Simulation summary

compound & space group & system & theory & calculated band gap [eV] \\
\hline
IrSnS4 & C2/m & sheet, 2 layers & LDA & 0.0 \\